Simulation summary

Tl3Sc2US6 (C2/m, monoclinic)
functional: hybrid DFT (HSE06)
computed bandgap: 0.93 eV